Simulation summary

Compound & Symmetry & System & Theory & Result \\
\hline
BaCaZnIn & F-43m, No. 216 & - & PBEsol & frequency of the lowest Γ-point optical mode (negative values denote imaginary frequencies) 63.38 cm^-1; electron-phonon coupling constant λ 0.921; mean free path of electrons at room temperature 3.059 nm \\
Cs2AuF & Cmcm, No. 63 & - & PBEsol & frequency of the lowest Γ-point optical mode (negative values denote imaginary frequencies) -51.74 cm^-1 \\
SnPb3C2Ge2 & Pmm2, No. 25 & under biaxial strain of -1.6% in the (001) plane & PBEsol & frequency of the lowest Γ-point optical mode (negative values denote imaginary frequencies) 21.35 cm^-1 \\
SrYAgSe3 & Cmcm & - & HSE06 & frequency of the lowest Γ-point optical mode (negative values denote imaginary frequencies) 39.46 cm^-1 \\
Cs2Ag2TiTe4 & C222, No. 21 & - & MACE-MPA-0 (machine-learned potential) & frequency of the lowest Γ-point optical mode (negative values denote imaginary frequencies) 24.49 cm^-1 \\
ZnCdAl2Br8 & P1, No. 1 & - & r²SCAN+D3(BJ) & frequency of the lowest Γ-point optical mode (negative values denote imaginary frequencies) 30.62 cm^-1 \\
SrMoF6 & P312 & +1.6% biaxial strain in the (11-20) plane, other dimensions held & PBEsol & frequency of the lowest Γ-point optical mode (negative values denote imaginary frequencies) -86.96 cm^-1 \\
TiRh2Ge2 & I4/mmm & +3% biaxial strain in the (001) plane, other dimensions held & PBEsol & frequency of the lowest Γ-point optical mode (negative values denote imaginary frequencies) 32.91 cm^-1 \\